According to GGA-PBEsol, CsAuICl (Cm, monoclinic) has a frequency of the lowest Γ-point optical mode (negative values denote imaginary frequencies) of 36.24 cm⁻¹, a mean high-frequency relative permittivity of 2.497 and a directionally averaged long-wavelength refractive index of 1.580. At the r²SCAN level, In3Ga5P2As6 (R3m) (+0.8% biaxial strain in the (0001) plane) (remark: without LO-TO splitting) shows a maximum zone-center phonon frequency (no LO-TO splitting) of 361 cm⁻¹.